HSE06-D3(BJ)//r2SCAN+rVV10 run on methyl-functionalized amorphous SiO2 (model of SiOCH) with 2.8 Si-CH3/nm² and 1.4 OH/nm², reaction O-H* + Mo(MeCp)(CO)2(NO) → O-Mo(CO)2(NO)* + MeCpH (Mo(MeCp)(CO)2(NO) = dicarbonyl(methylcyclopentadienyl)(nitrosyl)molybdenum), 1.45 nm² supercell (remark: r2SCAN+rVV10 missed its lab check on barriers; one patch of a glass that a learned potential made; the slab may have a lower form) finished: activation barrier (from the adsorbed state) = 1.43 eV, transition-state energy (relative to the separated reactants) = 0.51 eV
HSE06 run on cation-codoped polar orthorhombic ZrO2 containing Ba (6.25% of cation sites) and W (6.25% of cation sites), cell and ions relaxed to zero stress, single Zr28Ba2W2O64 SQS cell (remark: not checked against measurements; the polar phase is strongly distorted) finished: mean optical permittivity = 4.67
transition-state theory with Eckart tunneling on PW6B95-D3(BJ)//ωB97X-D3(BJ) run on gas-phase reaction MoOF4 + Si(NH2)4 → Mo(NHSi(NH2)3)(OH)F4, second reactant: a molecular model of an amino group; surface modeled: silicon nitride (remark: not checked against measurements; another of the model's groups binds in the highest saddle, which may lie too low; part of the path wasn't followed, so the barrier may be higher) finished: log10 of the rate constant in cm³ molecule⁻¹ s⁻¹ (100 °C, high-pressure limit) = -27.0, log10 of the rate constant in cm³ molecule⁻¹ s⁻¹ (200 °C, high-pressure limit) = -24.7, log10 of the rate constant in cm³ molecule⁻¹ s⁻¹ (300 °C, high-pressure limit) = -23.2, log10 of the rate constant in cm³ molecule⁻¹ s⁻¹ (400 °C, high-pressure limit) = -22.1
ωB97X-D3(BJ) run on gas-phase abstraction pathway from AlH(CH3)2 + OH to Al(CH3)2 + H2O finished: Al-H distance (reacting bond in the first reactant) = 1.59 Å, Al-H Mayer bond order (reacting bond in the first reactant) = 0.94, Hirshfeld charge on the Al in the first reactant = 0.55 e
r2SCAN+rVV10 run on 6-atom Mo cluster on the TiN(111) surface terminated with a monolayer of O substituting for the next N layer, most stable configuration found, no reaction with the surface (remark: this method missed its lab check; an idealized termination) finished: binding energy per atom against isolated adatoms (positive if bound) = 0.91 eV, energy per atom relative to the bulk metal = 2.43 eV, binding energy per atom against free atoms (positive if bound) = 3.56 eV, energy to split into adsorbed clusters of 4 and 2 atoms = 2.44 eV, energy to split into adsorbed clusters of 3 and 3 atoms = 3.04 eV
RPBE on rescaled rev-vdW-DF2 geometries run on substitutional Ge impurity at a lattice site 4.3 Å beneath the (111) surface of Rh (remark: the same calculation in rev-vdW-DF2 missed its lab check on pure metals) finished: substitution energy (Ge taken from solid Ge, Rh returned to solid Rh) = -0.57 eV
PBEsol run on anatase TiO2:Y,Cl (1 Y replacing Ti, 1 Cl replacing O, 8-formula-unit cell), lowest-energy arrangement identified, zero stress, space group P1, ideal anatase setting with a ≤ b, monodomain, clamped (constant-strain) response at 0 K (remark: the same calculation in r2SCAN+rVV10 missed its lab check; a very soft mode makes the permittivity uncertain along one axis; functionals disagree over twofold along one direction; functionals give different space groups; the cell is polar, so this may be a frozen ferroelectric's response) finished: lowest principal static permittivity = 25.0, middle principal static permittivity = 45.2, highest principal static permittivity = 114
r2SCAN + SOC + Boltzmann transport with a constant mean free path run on GaPt3 (space group I4/mcm), r2SCAN-optimized geometry (remark: not checked against measurements; the lattice has imaginary phonons at 295 K in one or more functionals) finished: transverse orbital magnetoresistance Δρ/ρ (averaged over three axes, with field times mean free path at 100 T nm) = 0.74 %, transverse orbital magnetoresistance Δρ/ρ (averaged over three axes, with field times mean free path at 1000 T nm) = 27 %, longitudinal orbital magnetoresistance Δρ/ρ (averaged over three axes, with field times mean free path at 100 T nm) = 0.46 %, longitudinal orbital magnetoresistance Δρ/ρ (averaged over three axes, with field times mean free path at 1000 T nm) = 17 %
r2SCAN ΔSCF on r2SCAN+rVV10 geometries run on bare Mo(110), C atom (in C2H6In; bonded to 3 H and In) of the adsorbed product of the step InMe3 → InMe2* + Me*, coverage 0.89 per nm² (remark: its lab check passed, but had no case like this; the product may have lower forms; a charge-transfer final state, so the main line may lie higher) finished: core-level C 1s binding energy (from the Fermi level, calibrated to one measured line) = 283.69 eV
PBEsol run on hydroxylated monoclinic HfO2(-111) slab carrying 2.3 bridging and 2.3 terminal OH groups per square nanometer, band of the Hf-Cl stretch of Cl bonded to Hf (one mode per cell) at the reacting site after the step (O)2HfCl2* + H2O → (O)2HfCl(OH)* + HCl (earlier: HfCl4 binds at O-H and loses Cl as HCl, then the grafted group loses Cl as HCl to another O-H), cell area 1.3 nm² (remark: the product may have lower forms) finished: mean length of the stretching bonds = 2.353 Å
r2SCAN-D4//ωB97X-D3(BJ) run on gas-phase dissociative electron attachment e⁻ + MoCp(OMe) → Mo(OMe)⁻ + Cp (remark: not checked against measurements) finished: thermochemical threshold energy at 0 K = 3.40 eV
optB88-vdW//r2SCAN+rVV10 run on amorphous Si3N4 with 4.3 NH2 and 4.3 NH per 100 Å² of surface, reaction N-H* + Hf(OtBu)4 → N-Hf(OtBu)3* + tBuOH (Hf(OtBu)4 = tetrakis(tert-butoxo)hafnium) at a full inhibitor layer of acetic acid (bound by AcOH + NH2* → C2H3O2* + NH3; 4.3 per nm²), 1.16 nm² supercell (remark: not checked against measurements; its edge-sharing tetrahedra may be unusually reactive; one patch of a glass that a learned potential made; the slab has a lower form) finished: reaction energy (from the separated reactants to the separated products) = 0.98 eV
r2SCAN+rVV10 run on C2H4 on clean InP(110), molecular adsorbate, areal density 0.68 nm⁻² finished: shortest bond from adsorbate C to surface In = 2.77 Å, largest change in C-C bond length on adsorption = 0.015 Å, largest change in C-H bond length on adsorption = 0.005 Å
CCSD(T)//ωB97X-D3(BJ) run on Ta⁻ + Cl channel of DEA to gaseous TaCl (remark: not checked against measurements; includes a large, rough spin-orbit shift; a ground state's spin is unsure; an atom's spin-orbit lowering may be too small) finished: thermochemical threshold energy at 0 K = 4.31 eV
optB86b-vdW run on AbA BcB-stacked WS2 bilayer at 0° twist, under +4% biaxial strain, stacking listed bottom to top, anions in uppercase (remark: not checked against measurements; sensitive to the choice of valence shells) finished: interlayer spacing between the facing atomic planes = 3.010 Å
PBE0-D3(BJ)//ωB97X-D3(BJ) run on gaseous MoO(NMe2)⁺, triplet, cation of: (dimethylamido)oxomolybdenum (remark: the singlet is spin-contaminated, so the true gap may differ much) finished: electronic energy of the singlet relative to the triplet = 0.23 eV
r2SCAN run on pentatitanium trisilicide (space group P6_3/mcm), Ti vacancy (V_{Ti}), Ti(4d) site (remark: its electronic state is unsure) finished: relaxation volume (192-site supercell) = -6.0 Å³, distance from the vacant site to the nearest Ti atom = 2.43 Å
rev-vdW-DF2 run on the reaction Al(N(CH3)2)(Me-amd)* → Al(Me-amd)* + N(CH3)2* on Al/Co-terminated CoAl(110), Me-amd: N,N'-dimethylacetamidinate (remark: this method missed its lab check) finished: activation barrier from the adsorbed reactant = 0.71 eV
PBE0-D3(BJ)//ωB97X-D3(BJ) run on gas-phase electron–C2H5I collision process yielding the CH3CHI⁺ fragment ion, a neutral H atom and 2 free electrons, parent molecule: iodoethane finished: thermochemical threshold energy at 0 K = 11.69 eV
LAK ΔSCF on r2SCAN geometries run on TaN(001)/a-HfO2/TaN(001) stack, O atom (bonded to 1 Ta at 2.12 Å and 3 Hf at 2.17 to 2.22 Å; 2.0 Å into the amorphous HfO2 from the electrode's outer plane) in a stack (remark: atoms' shifts narrowly missed their lab check; one small model of the interface; the shift's zero is unsure by a few tenths of an eV) finished: core-level O 1s binding-energy shift (relative to the mean line 3 to 5.5 Å from the metal in the amorphous HfO2) = 0.17 eV
RPBE run on PdLi (space group P-6m2) (remark: not checked against measurements) finished: Fermi surface area summed over both spins = 24.7 Å⁻², mean Fermi velocity = 8.69 ×10⁵ m/s, density of states at the Fermi level = 0.292 states/(eV atom)
r2SCAN with HSE06 band edges run on sinoite (disilicon dinitride oxide), N-site H (H_{N}), under the most favourable growth conditions for the dopant, Δμ_H = -0.71 eV and Δμ_N = -2.3 eV relative to the elemental phases (remark: an unsure finite-size correction; not checked against measurements) finished: formation energy with Fermi level at valence band top (charge -3) = 20.64 eV
RPBE ΔSCF on r2SCAN+rVV10 geometries run on clean RuAl(110) surface, surface Ru atom (bonded to 6 Al and 4 Ru, and to Br of the adsorbate; 0.1 Å above the adsorbate-free surface's top heavy atom; one of 2 alike) beside reacted HBr (split into Br (on Al and Ru) and H (on Ru)), 1.00 nm⁻² coverage (remark: its lab check passed, but had no case like this; other products may be lower) finished: core-level Ru 3d5/2 binding-energy shift (relative to the substrate's own line) = 0.01 eV
r2SCAN run on amorphous InGaZnO4 (cooled at 3 K/ps), O atom (bonded to 2 Ga and 2 Zn; 3.39 Å from the defect) at an O vacancy holding one H (charge +1; as H on metal; the missing O was bonded to 2 In and 1 Ga; nearest metals Ga at 1.8 Å, In at 2.0 Å, In at 2.4 Å, Zn at 3.2 Å and Zn at 3.3 Å) (remark: not checked against measurements; a learned potential made the glass; without the cell's charged background, about 0.2 eV higher per unit of positive charge; with the core hole its sign may differ) finished: initial-state O 1s binding-energy shift (relative to its element's mean in the defect-free film) = 0.68 eV, initial-state O 1s binding-energy shift (relative to the same atom without the defect) = 0.09 eV